Simulation summary

[PBEsol+D3] α-quartz SiO₂ (0001), t_film = 10.9 Å: VBM depth below vacuum = 8.36 eV; vs experimental value: SiO2 (amorphous): ionisation energy = 9.4 eV
[rSCAN] zinc-blende MgSe (110), t_film = 10.5 Å: VBM depth below vacuum = 6.43 eV
[AM05] In2GaSb3 in P3m1, (11-20) surface, 9.0 Å film: VBM depth below vacuum = 4.44 eV
[PBEsol0] Si₅CGe₄ (100) in Imm2, t_film = 7.5 Å: VBM depth below vacuum = 5.38 eV
[GGA-PBEsol] ordered Sc₀.₅Al₀.₅N (110) in P4/mmm, t_film = 6.5 Å: VBM depth below vacuum = 3.69 eV
[HSE] ZrTiHf₄S₁₂ (zirconium titanium hafnium sulfide), 2D form: VBM depth below vacuum = 6.77 eV
[HSE06@PBE] Li₂HOI (001) in Pnma, t_film = 6.5 Å: VBM depth below vacuum = 6.68 eV
[SCAN] BiSbTeSe₂, 2D form (remark: doubtful): VBM depth below vacuum = 5.81 eV
[LDA] Sb₂SSeTe in R3m, 2D form, 2-layer slab (remark: doubtful): VBM depth below vacuum = 5.93 eV
[GGA-PBEsol] Ga₃As₂Sb (010) in Cc, t_film = 3.6 Å: VBM depth below vacuum = 5.20 eV
[GGA-PBEsol] NbSi3C4 in R3m, (11-20) surface, 6.3 Å film: VBM depth below vacuum = 4.58 eV
[GGA-PBEsol] ordered Sn₀.₅Ge₀.₅S₀.₅Te₀.₅ (010) in Cm, t_film = 6.3 Å: VBM depth below vacuum = 4.72 eV
[HSE06+D3(BJ)] InGaS2 in P63mc, sheet, 1 layer (remark: doubtful): VBM depth below vacuum = 7.04 eV
[r²SCAN] ordered AlP₀.₄As₀.₆ (100) in I4̄m2, t_film = 5.9 Å: VBM depth below vacuum = 5.64 eV
[GGA-PBEsol] KScO₂ (potassium scandium oxide) in R3̄m, (112̄0) surface plane, t_film = 9.6 Å: VBM depth below vacuum = 3.81 eV
[HSEsol] B-Ta2O5 in C2/c, (001) surface, 8.1 Å film: VBM depth below vacuum = 9.48 eV